First-principles data

Formula	Space group	System	Method	Result	experiment
Co5LaP3	Cmcm	As_P (6-fold site), 1/12 substitution	DFT (PBEsol)	average DOS within approximately ±0.4 eV of the Fermi level 0.738 states/eV per atom	-
L12 MnPt3	Pm-3m	-	DFT-LDA	average DOS within approximately ±0.4 eV of the Fermi level 0.910 states/eV per atom; DOS spin polarization near EF 39.04 %; maximum local spin moment 3.610 μ_B	ordered moment = 3.6 μB (Cu3Au type, for Mn, 77 K, atomically ordered)